Al₃PSb₂ (space group #156), under 4.5 GPa pressure | DFT (r2SCAN) | mean atomic volume: 24.7 Å3/atom
KLi₂RbTe₄Zr (space group #3) | DFT-PBEsol | vL (polycrystal): 2.441 km/s | vt (polycrystal): 1.353 km/s | θD from the mean sound velocity: 138.7 K